First-principles data

Formula  Space group  Functional  Result
Ag4CoS3  Pc, no. 7  r²SCAN+rVV10  ΔEf -0.20 eV atom⁻¹
Sn3S5  Cc, no. 9  r²SCAN+rVV10  density 3.89 g/cc; decomposition energy ΔEd (compound minus competing phases) 152 meV/atom; cohesive energy of the solid 3.59 eV atom⁻¹
Hf3Pd4Bi4  P-43m  r²SCAN  atomic volume 24.1 Å^3/atom
AcBN2  P-1, no. 2  r²SCAN+rVV10  ΔEf -1.55 eV atom⁻¹